Simulation summary

Calculations on Ti₄ZnCoN₂ (Amm2, No. 38) (under biaxial strain of -1.2% in the (010) plane) with PET-OMat-S (machine-learned potential) (remark: without LO-TO splitting) yield a top zone-centre optical mode of 600 cm⁻¹. With DFT-r2SCAN, we obtain for NaPbCl₃ (Pm, No. 6) (remark: without LO-TO splitting) a top zone-centre optical mode of 216 cm⁻¹. With DFT-PBEsol, we obtain for TaTi3CN (Imm2) (remark: without LO-TO splitting) a top zone-centre optical mode of 714 cm⁻¹. Calculations on Hf₂Mo (Cmcm, No. 63) with DFT-HSE06 (remark: without LO-TO splitting) yield a top zone-centre optical mode of 209 cm⁻¹. With DFT-PBEsol, we obtain for Zr₈Pt₂AgAu (I4/mmm, No. 139) (under biaxial strain of -1.6% in the (100) plane) (remark: without LO-TO splitting) a top zone-centre optical mode of 236 cm⁻¹. Calculations on Lu₂Zn₂AsSbO₂ (P4mm, No. 99) with DFT-r2SCAN (remark: without LO-TO splitting) yield a top zone-centre optical mode of 507 cm⁻¹. With r²SCAN+D3(BJ), we obtain for K₂LaYO₄ (P2/m, No. 10) (shear strain of +3.38% between the [010] and [001] directions) (remark: without LO-TO splitting) a top zone-centre optical mode of 493 cm⁻¹. Calculations on TaNbPt2S6Se2 (Cm) (-4.5% biaxial strain in the (001) plane) with rVV10 (remark: without LO-TO splitting) yield a top zone-centre optical mode of 387 cm⁻¹. Calculations on SrYAu2Ga2 (P-3m1) with DFT-PBEsol (remark: without LO-TO splitting) yield a top zone-centre optical mode of 190 cm⁻¹. With DFT-PBEsol, we obtain for Pt₂CdCu (P4mm, No. 99) (remark: without LO-TO splitting) a top zone-centre optical mode of 213 cm⁻¹. With DFT-r2SCAN, we obtain for Y₆In₂GaP₃ (C2/m, No. 12) (under biaxial strain of +1% in the (010) plane) (remark: without LO-TO splitting) a top zone-centre optical mode of 306 cm⁻¹. With DFT-r2SCAN, we obtain for GeSn5C2 (R3m) (remark: without LO-TO splitting) a top zone-centre optical mode of 663 cm⁻¹. With DFT-PBEsol, we obtain for CsMgZn3As3 (Pmm2) (remark: without LO-TO splitting) a top zone-centre optical mode of 307 cm⁻¹. Calculations on Se₄O₉ (R3̄, No. 148) (under biaxial strain of -2% in the (0001) plane) with rVV10 (remark: without LO-TO splitting) yield a top zone-centre optical mode of 706 cm⁻¹. Calculations on MnGaGe (P4/nmm, No. 129) (shear strain of +2.25% between the [110] and [001] directions) with DFT-r2SCAN (remark: without LO-TO splitting) yield a top zone-centre optical mode of 257 cm⁻¹. With DFT-PBEsol, we obtain for phi-AgIn₂ (under biaxial strain of -4.5% in the (110) plane) (remark: without LO-TO splitting) a top zone-centre optical mode of 215 cm⁻¹. Calculations on MgMoN2 (P63/mmc) (+2.25% shear strain between [0001] and [11-20]) with DFT-PBEsol (remark: without LO-TO splitting) yield a top zone-centre optical mode of 784 cm⁻¹. Calculations on NbNiGe (I4/mmm) with PET-OMat-S (machine-learned potential) (remark: without LO-TO splitting) yield a top zone-centre optical mode of 292 cm⁻¹. With PET-MAD-S 1.6 (machine-learned potential), we obtain for Cu₂CdSiSeTe₃ (Cm, No. 8) (under uniaxial strain of -2% in the [100] direction) (remark: without LO-TO splitting) a top zone-centre optical mode of 365 cm⁻¹. With LDA+SOC, we obtain for AgAt (F4̄3m, No. 216) (remark: without LO-TO splitting) a top zone-centre optical mode of 106 cm⁻¹. Calculations on HfTiZn (P4/nmm) with DFT-r2SCAN (remark: without LO-TO splitting) yield a top zone-centre optical mode of 246 cm⁻¹. Calculations on ordered Sn₀.₃₇₅Si₀.₁₂₅Ge₀.₅ (Amm2, No. 38) with DFT-HSE06 (remark: without LO-TO splitting) yield a top zone-centre optical mode of 351 cm⁻¹. With DFT-r2SCAN, we obtain for Rb2SICl3Br2 (Fmm2) (on the lattice of Cs2SICl3Br2) (remark: without LO-TO splitting) a top zone-centre optical mode of 312 cm⁻¹. With HSE06+D3, we obtain for LaClBrI (R3m, No. 160) (remark: without LO-TO splitting) a top zone-centre optical mode of 274 cm⁻¹. Calculations on La₂Sn₂S₃OCl₂ (Pm, No. 6) (at the lattice parameters of La₂Pb₂S₃OCl₂) with DFT-r2SCAN (remark: without LO-TO splitting) yield a top zone-centre optical mode of 425 cm⁻¹. With rVV10, we obtain for Pb₂SnBr₆ (R3̄m, No. 166) (remark: without LO-TO splitting) a top zone-centre optical mode of 153 cm⁻¹. With DFT-HSE06, we obtain for LiCaIrH₆ (F4̄3m, No. 216) (remark: without LO-TO splitting) a top zone-centre optical mode of 2116 cm⁻¹. Calculations on Ge4Sn2S4TeSe (Cm) (-1% biaxial strain in the (001) plane) with PET-MAD-S 1.6 (machine-learned potential) (remark: doubtful: it relaxed to a cell whose proportions differ from the given one's by over 8%; without LO-TO splitting) yield a top zone-centre optical mode of 270 cm⁻¹. With HISS, we obtain for CaCu₂Zn₂B (P4/mmm, No. 123) (remark: without LO-TO splitting) a top zone-centre optical mode of 549 cm⁻¹. With MACE-MPA-0 (machine-learned potential), we obtain for Au₂SnSb (R3̄m, No. 166) (remark: without LO-TO splitting) a top zone-centre optical mode of 94 cm⁻¹. Calculations on LaSc2AlN4 (Pmmm) (on the lattice of YSc2AlN4) with SevenNet-0 (machine-learned potential) (remark: without LO-TO splitting) yield a top zone-centre optical mode of 700 cm⁻¹. With DFT-PBEsol, we obtain for Ni3PdGa8 (Pm-3m) (remark: without LO-TO splitting) a top zone-centre optical mode of 239 cm⁻¹.